Compound, Symmetry, Method, E_f [eV/atom], lab value
Hg10Te9, No. 156, r²SCAN, -0.17, -
perovskite-type LuRh3B, -, GGA-PBE, -0.79, -
Mg3Ti4V2N9, No. 88, r²SCAN, -1.55, -
ArC6, No. 229, GGA-PBE, 1.25, -
hexagonal Na3Bi, No. 194, r2SCAN+rVV10, -0.49, "formation enthalpy -45.5 kcal/mol (hexagonal, 298 K)"
KBe2AsSe, No. 107, rev-vdW-DF2, -0.65, -
HfCoP, Pnma, r²SCAN, -1.10, -
Nb2CS MAX phase, -, r²SCAN, -0.94, -